With HSE12s, we obtain for the La-Pt-In compound La4PtIn3 in Pmm2, No. 25 (at the lattice parameters of La4NiIn3) a calculated band gap Eg of 0.00 eV.
With DD-r2SCANH, we obtain for Cs2SrZn2Se3S in Cm, No. 8 a calculated direct gap Eg,dir of 3.619 eV.
Calculations on ordered Mg0.8Hg0.2O in I4/m, No. 87 with LDA yield a wavenumber of the lowest-lying optical phonon at the Brillouin zone centre (negative if imaginary) of 113.3 cm^-1.
Calculations on Al4NAs2Sb in I-4 with PET-MAD-S 1.6 (machine-learned potential) (remark: without LO-TO splitting) yield a highest phonon wavenumber at q = 0 (without LO–TO splitting) of 552 cm^-1.